With DFT-r2SCAN, we obtain for hexagonal Na3P(10-10) surface (17.1 Å thick film) a work function of 3.01 eV.

With DFT-PBEsol, we obtain for CsLi2Rb3Sb2 [No. 6] an electron effective mass of 0.16 m_e.

Calculations on IrNi2Sc4 [No. 166] with HSEsol yield a density of states within about 0.4 eV of the Fermi level of 0.425 states/eV per atom.

With r²SCAN+rVV10, we obtain for S10Sn2Ti2Zr [No. 12] an electron effective mass of 0.60 m_e.

Calculations on a neutral U vacancy in U3As4 [I-43d] (28-atom cell, As-rich) with DFT-PBEsol yield a formation energy of 1.24 eV.

With SOGGA, we obtain for the (10-10) surface of Sc2Se [P63/mmc] (9.2 Å film) a density of states within about 0.2 eV of the Fermi level of 1.134 states/eV per atom.

With rSCAN, we obtain for Ag2AlBS4 [No. 5] a calculated band gap of 2.52 eV.

With DFT-PBEsol, we obtain for Al2Co10Mo2NbTa [No. 44] a volume of 11.8 Å³/atom.

With DFT-r2SCAN, we obtain for GeMoNb2Si [No. 26] a transverse speed of sound in a polycrystal of 3.804 km/s and an elastic Debye temperature of 502.1 K.

With r²SCAN+rVV10+SOC, we obtain for AlHf2(100) surface [No. 140] (6.8 Å thick film) a work function of 3.48 eV.

Calculations on YCrO4F [C2/m] with DFT-HSE06 yield a calculated widest gap near the Fermi level of 3.927 eV and a calculated gap between filled and empty levels of 3.927 eV.

With DFT-r2SCAN, we obtain for a Mn dopant on a Ta site in MoNbTaW [No. 35] (site fraction 1/9) a density of states within about 0.4 eV of the Fermi level of 0.623 states/eV per atom.